## bare C54-phase TiSi2(001), F atom (bonded to Mo, and to Si of the surface) of intact adsorbed MoF6, adsorption density 0.64 nm⁻²
RPBE ΔSCF on r²SCAN+rVV10 geometries results
remark: its lab check passed, but had no case like this; the thin slab distorts; the surface is metastable, as it has a lower form; partly dissociated, with a bond stretched by over 18%; at best metastable, as a reacted form is lower; a bond of the surface opens
F 1s binding energy (referenced to the Fermi level, calibrated to one measured line): 685.04 eV

## amorphous Al2O3 with 7.2 F atoms/nm², surface F atom (bonded to Al, and to Ga of the adsorbate; 0.5 Å below the adsorbate-free surface's top heavy atom) beside reacted GaMe3 (split into C2H6Ga (on F) and CH3 (on Al)), adsorption density 0.90 nm⁻²
HSE06 ΔSCF on r²SCAN+rVV10 geometries results
remark: its lab check passed, but had no case like this; one small patch, and a learned potential made the glass; the surface is metastable, as it has a lower form; other products may be lower
F 1s binding energy (referenced to the vacuum level of the adsorbate-free surface, calibrated to one measured line): 692.89 eV

## clean NiAl(110), F atom (bonded to Mo, and to Al of the surface; F-Mo 2.21 Å, F-surface Al 1.78 Å; one of 2 alike) of intact adsorbed MoF6, adsorption density 1.08 nm⁻²
PBEsol ΔSCF on r²SCAN+rVV10 geometries results
remark: its lab check passed, but had no case like this; partly dissociated, with a bond stretched by over 18%
F 1s binding energy (referenced to the Fermi level, calibrated to one measured line): 684.66 eV

## (0001) face of beta-Si3N4 bearing 6.0 NH2 and 6.0 NH species per square nanometre, F atom (in F4H2NW; bonded to W) of the adsorbed product of the step N-WF5* + NH3 → N-WF4(NH2)* + HF (earlier: WF6 binds at N-H and loses F as HF), adsorption density 0.67 nm⁻²
PBEsol ΔSCF on r²SCAN+rVV10 geometries results
remark: its lab check passed, but had no case like this; the product may have lower forms
F 1s binding energy (referenced to the vacuum level of the adsorbate-free surface, calibrated to one measured line): 687.42 eV

## gaseous trifluoroacetic acid (CF3COOH), F atom (bonded to C; one of 3 alike), single molecule in vacuum
r²SCAN ΔSCF on r²SCAN+rVV10 geometries results
F 1s ionization potential (IP, relative to vacuum, aligned to one experimental line): 694.57 eV
ΔBE(F 1s) vs. F bonded to H in HF(g): 0.26 eV
initial-state contribution to the fluorine 1s chemical shift from fluorine bonded to hydrogen in HF vapour: 1.64 eV
core-hole screening part of the F 1s CLS relative to F bonded to H in an isolated HF molecule: -1.38 eV

## hydrogen-passivated Si(100)-2×1 surface with a single H on every dimer atom, F atom (bonded to Si of the surface; one of 2 alike) of reacted XeF2 (split into Xe (with no bond to the surface) and 2 × F (on Si)), adsorption density 0.85 nm⁻²
r²SCAN ΔSCF on r²SCAN+rVV10 geometries results
remark: its lab check passed, but had no case like this; other products may be lower
F 1s binding energy (referenced to the vacuum level of the adsorbate-free surface, calibrated to one measured line): 690.27 eV

## OH-terminated amorphous SiO2 (4.1 OH nm⁻²), F atom (in BF2; bonded to B; one of 2 alike) of reacted BF3 (split into BF2 (on O) and F (on Si)), adsorption density 0.69 nm⁻²
PBEsol ΔSCF on r²SCAN+rVV10 geometries results
remark: its lab check passed, but had no case like this; one small patch, and a learned potential made the glass; the surface is metastable, as it has a lower form; other products may be lower
F 1s binding energy (referenced to the vacuum level of the adsorbate-free surface, calibrated to one measured line): 693.06 eV

## OH-terminated amorphous InGaZnO4 (6.9 OH nm⁻²), F atom (in ClF; bonded to Cl; accepting an H bond from O) of reacted ClF3 (split into ClF2O (with O from the slab, on In) and F (on In)), adsorption density 0.86 nm⁻²
HSE06 ΔSCF on r²SCAN+rVV10 geometries results
remark: its lab check passed, but had no case like this; one small patch, and a learned potential made the glass; the surface is metastable, as it has a lower form; other products may be lower; less sure, as electrons probably drifted into a level that the hole pulls down
F 1s binding energy (referenced to the vacuum level of the adsorbate-free surface, calibrated to one measured line): 689.33 eV

## bare monoclinic HfO2(-111), F atom (bonded to 3 Hf of the surface) of reacted F2 (split into 2 × F (on Hf)), coverage 0.76 per nm²
HSE06 ΔSCF on r²SCAN+rVV10 geometries results
remark: its lab check passed, but had no case like this; other products may be lower
F 1s binding energy (referenced to the vacuum level of the adsorbate-free surface, calibrated to one measured line): 689.19 eV

## Mo(110) (clean surface), F atom (in C4F4; bonded to C, and to Mo of the surface; one of 2 alike) of reacted hexafluorobutadiene (split into C4F4 (on Mo) and 2 × F (on Mo)), adsorption density 0.89 nm⁻²
r²SCAN ΔSCF on r²SCAN+rVV10 geometries results
remark: its lab check passed, but had no case like this; other products may be lower
F 1s binding energy (referenced to the Fermi level, calibrated to one measured line): 685.24 eV

## clean TiN(100), F atom (bonded to Ti of the surface; one of 2 alike) of reacted XeF2 (split into Xe (on Ti) and 2 × F (on Ti)), adsorption density 0.86 nm⁻²
r²SCAN ΔSCF on r²SCAN+rVV10 geometries results
remark: its lab check passed, but had no case like this; other products may be lower
F 1s binding energy (referenced to the Fermi level, calibrated to one measured line): 684.02 eV

## (0001) surface of AlN with three fluorine atoms for every four outermost aluminum atoms, surface F atom (bonded to Al, and to Si of the adsorbate; level with the adsorbate-free surface's top heavy atom) beside reacted SiCl4 (split into Cl3Si (on F) and Cl (on Al)), adsorption density 1.00 nm⁻²
HSE06 ΔSCF on r²SCAN+rVV10 geometries results
remark: its lab check passed, but had no case like this; the slab has an unscreened polarization field; the slab's own field lowers the top's lines by roughly 0.55 eV against the substrate's; other products may be lower
F 1s binding energy (referenced to the vacuum level of the adsorbate-free surface, calibrated to one measured line): 694.86 eV